Calculated properties

## ZrP2S7 (111) surface (Fddd, orthorhombic), top layer 2 S, then S, P and 2 S
r2SCAN+rVV10 results
filled surface states above valence top: 0.18 eV
tensile surface stress averaged over directions: -0.1 N/m